DFT results

Compound & Space group & Case & Functional & Remark & Result \\
\hline
Mg2PdBi(110) surface & P4/mmm, No. 123 & 9.3 Å slab & DFT (PBEsol) & doubtful & mean density of states in a window of roughly ±0.2 eV centred on EF 0.542 states/eV per atom \\
Mg6RhIn2 & P31m & Cd substituting for In, 1 in 12 & hybrid DFT (HSE06) & doubtful & mean density of states in a window of roughly ±0.4 eV centred on EF 0.318 states/eV per atom \\
Ba2AuCu & - & (11-20) film, about 9 Å thick & SCAN+rVV10 & - & work function φ 2.64 eV \\
Ag6InAl & R-3, No. 148 & neutral missing In atom, simulation box of 32 atoms & hybrid DFT (HSE06) & - & mean density of states in a window of roughly ±0.4 eV centred on EF 0.263 states/eV per atom \\
Au3Cu(11-20) surface & R-3m, No. 166 & 4.3 Å slab & EAM (force field) & - & surface energy per unit area 1.27 J/m^2 \\
Sr8AsP5 & I-4, No. 82 & neutral missing P atom (site 2 of 2), simulation box of 28 atoms & DFT (r2SCAN) & - & mean density of states in a window of roughly ±0.4 eV centred on EF 0.498 states/eV per atom \\
BaCaN4 & C2, No. 5 & neutral missing Ca atom, 24-site supercell, all Δμ = 0 relative to the elemental phases & DFT (r2SCAN) & - & formation energy 3.02 eV \\
Ge2Si(001) surface & C2, No. 5 & 12.1 Å thick hydrogen-passivated film & DFT (r2SCAN) & - & E_vac − E_CBM 3.61 eV \\
Al7P3As3Sb & Imm2, No. 44 & neutral missing As atom (site 3 of 3), 28-site supercell, all Δμ = 0 relative to the elemental phases & DFT (PBEsol) & - & formation energy 3.69 eV \\
MgAu2ZnAl & P3m1, No. 156 & - & DFT (r2SCAN) & - & volume 17.9 Å³ per atom \\
Ba3Pd2Zn4 & C2/m, No. 12 & Mg substituting for Zn (next to 1 Pd and 2 Zn), substitution level 1/12 & r²SCAN+rVV10 & - & mean density of states in a window of roughly ±0.4 eV centred on EF 0.618 states/eV per atom \\
Ta8Nb2MoW & I4/mmm, No. 139 & - & DFT (r2SCAN) & - & mass density 15.01 g/cm³; mean nearest-neighbor separation 2.814 Å; a-axis lattice constant 4.633 Å; lattice constant c 19.73 Å; average bond length from W to its 8 closest atoms 2.794 Å; average bond length from Mo to its 8 closest atoms 2.794 Å \\
Cd3Hg2Te5 & Cm, No. 8 & As substituting for Te (site 2 of 5), substitution level 1/15 & hybrid DFT (HSE06) & - & computed widest DOS gap near the Fermi level EF 0.785 eV; computed energy separation between the highest filled and lowest empty states 0.000 eV \\
TaNb2O6(001) surface & P42/mnm, No. 136 & 8.7 Å slab & DFT (r2SCAN) & - & mean density of states in a window of roughly ±0.2 eV centred on EF 0.410 states/eV per atom \\
CaYIr & - & film, in (110) orientation,, approx. thickness 7 Å, Sr instead of the outermost Ca & SCAN+rVV10 & - & work function φ 2.81 eV \\
Sb4As2S3Se6 & P-1, No. 2 & - & DFT-LDA & doubtful: it includes the strain energy of another functional's geometry & enthalpy of mixing ΔH_mix from the R-3m end members Sb2SSe2 and As2SSe2 14.13 meV per atom \\
Ti2V2Mn & Fmmm & - & BEEF-vdW & - & mean density of states in a window of roughly ±0.4 eV centred on EF 1.314 states/eV per atom \\
Lu2MoO6 & I-42m & Sc substituting for Lu, 1 in 8 & hybrid DFT (HSE06) & - & a-axis lattice constant 4.001 Å; lattice constant c 15.06 Å; average distance from the impurity site to the 6 nearest atoms 2.162 Å; atomic volume change ΔΩ/Ω0 -1.397 % \\
LiNbO3-type ZnPbO3 & R3c, No. 161 & neutral missing Zn atom, simulation box of 40 atoms & MS0 & - & total spin magnetic moment of the cell 2 μB; maximum spin magnetic moment on a single atom 0.187 μB \\
Na2AcSbTe4 & P2/m, No. 10 & neutral native Te interstitial, simulation box of 32 atoms & DFT (PBEsol) & - & computed widest DOS gap near the Fermi level EF 0.475 eV; computed energy separation between the highest filled and lowest empty states 0.475 eV \\
CuAgSi4P6 & Cm, No. 8 & - & DFT (PBEsol) & - & E_form -0.18 eV per atom \\
MgV5Ru6 & Immm & - & DFT (r2SCAN) & - & a-axis lattice constant 4.244 Å; cell parameter along the b axis 5.995 Å; lattice constant c 12.68 Å; mass density 9.116 g/cm³; mean nearest-neighbor separation 2.561 Å; shortest nearest-neighbor distance 2.553 Å \\
YI3 & - & neutral missing Y atom in a sheet, simulation box of 32 atoms & HISS & doubtful & E_vac − E_CBM 6.40 eV \\
YScAgCu & F-43m & (110) surface, 9.7 Å film & HSE12 & - & work function φ 3.47 eV \\
hexagonal LaH3O3 & P63/m & (0001) surface, 5.7 Å film & BLYP & - & E_vac − E_CBM 0.90 eV \\
Pt5Ni4 & - & film, in (001) orientation,, film thickness ~8 Å, {210}-oriented with respect to the parent cubic axes, Cu in place of the outermost Ni & hybrid DFT (HSE06) & - & computed energy gap 0.00 eV \\
GdS2(001) surface & P21/c, No. 14 & 11.6 Å slab & DFT (PBEsol) & - & E_vac − E_CBM 3.93 eV \\
RbIn4I5 & - & (100) film, about 11 Å thick ({310} on the underlying cubic axes), with Tl for the outermost In & DFT-LDA & - & E_vac − E_CBM 2.79 eV \\
In4AlPAs4(100) surface & I-4m2, No. 119 & 6.3 Å slab & HISS & - & ionization energy 5.64 eV \\
Cs2LiIrBr6 & P-3m1 & Se substituting for Br, 1 in 18 & DD-RSH-CAM & - & computed widest DOS gap near the Fermi level EF 3.027 eV; computed energy separation between the highest filled and lowest empty states 3.027 eV; total spin magnetic moment of the cell 1 μB; maximum spin magnetic moment on a single atom 0.505 μB \\
MgY2Sn9 & P4/mmm & Lu substituting for Y, 1 in 4 & AM05 & doubtful: it includes the strain energy of another functional's geometry & ΔE_sub 0.46 eV \\
InGa4Sb5(100) surface & Imm2, No. 44 & 8.8 Å slab & DFT (PBEsol) & - & ionization energy 4.58 eV \\